DFT results

| Formula | System | Theory | Remark | Diffusion activation energy of the defect (charge state +2, 100–400 °C) [eV] | log10 of the pre-exponential factor of the diffusion coefficient in cm²/s, q = +2, from 100 to 400 °C |
|---|---|---|---|---|---|
| low-density a-InGaZnO4 containing one V_O, ρ = 4.75 g cm⁻³ | model 2 (168 atoms/cell) | r2SCAN + transition-state theory | a learned potential made the glass; not checked against measurements | 1.92 | -1.0 |